Simulation summary

SG4 run on CsLaTe2 (R3m), (11-20) surface, 9.3 Å film finished: electron affinity = 2.38 eV
WC run on Pb4MgSe4S (#79) (remark: doubtful: it includes the strain energy of another functional's geometry) finished: formation energy = -0.75 eV/atom
HSE06 run on Ti5Se4 (I4/m), (101) surface, 9.7 Å film finished: density of states within about 0.2 eV of the Fermi level = 0.487 states/eV per atom
PBEsol run on Mg6Pd2Zn (#164), (11-20) slab, 4.6 Å film finished: work function = 3.54 eV